{"compound": "hydroxylated (101) surface of α-cristobalite SiO₂, 4.9 OH nm⁻², all single silanols", "system": "reaction O-BEt2* + O3 → O-BEt(OOOEt)* (oxidant's insertion; following O-H* + BEt3 → O-BEt2* + C2H6; the grafted B is bonded to one O of the surface), 1.63 nm² surface cell", "method": "r2SCAN+rVV10", "remark": "a state may be no true minimum; an electron probably moves on adsorption; the surface has already gained unpaired spins", "zero-point correction to E_ads before reaction [eV]": -0.01}
{"compound": "Ge(100)(2×1) with two F atoms per dimer (one on each Ge)", "system": "etch step (*Ge)GeF3 + HCl(g) → *GeH + GeClF3(g) (HCl breaking the last Ge-Ge back bond; once the site has reacted with 2 F2), 1.28 nm² surface cell", "method": "r2SCAN+rVV10", "ΔZPE for reactant adsorption [eV]": 0.05}